Crystal, Symmetry, Case, Method, Remark, Isotropic hyperfine parameter A_iso of ¹⁴N [MHz], ¹⁴N dipolar HFCC A_dip (A∥ = A_iso + 2A_dip) [MHz], CQ(¹⁴N) [MHz], Asymmetry parameter η, Local spin population from Voronoi analysis [electrons], Spin-up minus spin-down s occupation in the atom's PAW sphere [electrons]
β-Si3N4, P63/m, "As on Si's site, charge -2, spin 1/2, about C1 symmetry, nucleus: N with 2 Si at 1.64 Å, 2.46 Å from the atom with the most spin", hybrid DFT (HSE06), this charge is never the stable one, 43.7, 5.91, -1.49, 0.46, 0.132, 0.015